FeSeTe (space group Pmn21)
functional: WC
remark: doubtful: the gap is so narrow that the bands may be inverted
directionally averaged hole effective mass (harmonic mean): 0.528 m_e

ordered GeS0.25Te0.75 (space group Pm), +4.5% (010) biaxial strain, out-of-plane dimension fixed
functional: r2SCAN+rVV10
directionally averaged hole effective mass (harmonic mean): 0.200 m_e
mean in-plane stress (negative in compression): 1.314 GPa

LaNO2Ti (space group Pmma), under 10 GPa
functional: PBE
directionally averaged hole effective mass (harmonic mean): 0.444 m_e

ordered InGa0.5Al0.5O3 (space group Cm), -2% [010] uniaxial strain
functional: PBEsol
directionally averaged hole effective mass (harmonic mean): 2.801 m_e
strain energy: 3.620 meV atom⁻¹
uniaxial stress (tension positive): -4.800 GPa

InAl5P6 (space group Cm), on the lattice of GaAl5P6
functional: PBE+D3(BJ)
directionally averaged hole effective mass (harmonic mean): 0.428 m_e

K2Si2O5 (space group I41/a)
functional: PBEsol
remark: doubtful
directionally averaged hole effective mass (harmonic mean): 5.608 m_e

F4SnSr (space group R-3m)
functional: MS2
directionally averaged hole effective mass (harmonic mean): 2.977 m_e

MoO9Te2 (space group Cmmm)
functional: TPSS
remark: doubtful
directionally averaged hole effective mass (harmonic mean): 1.601 m_e

Pb2ZrSnO6 (space group Pmm2), -0.75% uniaxial strain along [100]
functional: mBJ
directionally averaged hole effective mass (harmonic mean): 0.999 m_e

SeTe2Zn3 (space group I-4m2), +2.4% strain along [001], no Poisson relaxation
functional: rev-vdW-DF2
directionally averaged hole effective mass (harmonic mean): 0.169 m_e

GeSeSn2Te2 (space group P-3m1)
functional: BLYP
remark: doubtful
directionally averaged hole effective mass (harmonic mean): 0.085 m_e

Cu2ScGaO4 (space group P-3m1)
functional: RPBE
remark: doubtful
directionally averaged hole effective mass (harmonic mean): 1.247 m_e

H2CdGeO4 (space group Pm)
functional: PBE
directionally averaged hole effective mass (harmonic mean): 1.499 m_e

CdMnTe2 (space group Cm), +1.5% [100] uniaxial strain
functional: PBE
remark: doubtful
directionally averaged hole effective mass (harmonic mean): 0.312 m_e

forsterite (Mg2O4Si), +1.5% [100] uniaxial strain
functional: r2SCAN
directionally averaged hole effective mass (harmonic mean): 2.214 m_e
strain energy: 1.131 meV atom⁻¹
uniaxial stress (tension positive): 2.638 GPa

SSe6Zn7 (space group Imm2)
functional: PBEsol+D3
directionally averaged hole effective mass (harmonic mean): 0.261 m_e

ordered MoSe1.5Te0.5 (space group P3m1)
functional: LDA (VWN)
directionally averaged hole effective mass (harmonic mean): 1.183 m_e

tetragonal O3SrZr (space group I4/mcm), -0.8% [001] uniaxial strain
functional: BLYP
directionally averaged hole effective mass (harmonic mean): 2.323 m_e
strain energy: 0.788 meV atom⁻¹
uniaxial stress (tension positive): -2.200 GPa

LuTiSi2O7 (space group C2/c)
functional: r2SCAN
remark: doubtful
directionally averaged hole effective mass (harmonic mean): 6.926 m_e

ordered Sc0.5Al0.5N (space group Cm), -3% [001] uniaxial strain
functional: PBEsol
directionally averaged hole effective mass (harmonic mean): 0.749 m_e

high quartz (O2Si), +4.5% strain along [1-100], no Poisson relaxation
functional: PBE
remark: doubtful
directionally averaged hole effective mass (harmonic mean): 2.720 m_e

HgPbSSe (space group P3m1)
functional: PBE
remark: doubtful: the gap is so narrow that the bands may be inverted
directionally averaged hole effective mass (harmonic mean): 0.165 m_e

LiBGeO4 (space group I-4), -1.2% biaxial strain in the (001) plane
functional: PBEsol
remark: doubtful
directionally averaged hole effective mass (harmonic mean): 3.703 m_e

H8Li3N4Tl (space group I-4)
functional: PBEsol
directionally averaged hole effective mass (harmonic mean): 2.764 m_e

Ge3Si3N8 (space group C2)
functional: PBEsol
remark: doubtful
directionally averaged hole effective mass (harmonic mean): 1.351 m_e

geikielite (MgO3Ti), under 2.5 GPa
functional: r2SCAN
remark: doubtful
directionally averaged hole effective mass (harmonic mean): 2.281 m_e

half-Heusler FeSbTa
functional: PBEsol
directionally averaged hole effective mass (harmonic mean): 0.943 m_e
shear modulus (VRH average): 96.75 GPa
VRH Young's modulus: 249.0 GPa
C11: 359.4 GPa
C12: 112.1 GPa

HfO8SrTa2 (space group Cm), (001) biaxial strain, ε = +0.75%
functional: PBEsol
remark: doubtful
directionally averaged hole effective mass (harmonic mean): 2.977 m_e

ZrGeO4 (space group Cmmm)
functional: r2SCAN
directionally averaged hole effective mass (harmonic mean): 1.703 m_e

ordered Hf0.75Zr0.25O2 (space group Amm2), -1.6% [100] uniaxial strain
functional: PBEsol
remark: doubtful
directionally averaged hole effective mass (harmonic mean): 1.142 m_e

GeHfO4 (space group Cmmm)
functional: mBJ
directionally averaged hole effective mass (harmonic mean): 2.027 m_e

N4Si2Zr (space group Pm), -3.6% [010] uniaxial strain
functional: PBE
remark: doubtful
directionally averaged hole effective mass (harmonic mean): 1.315 m_e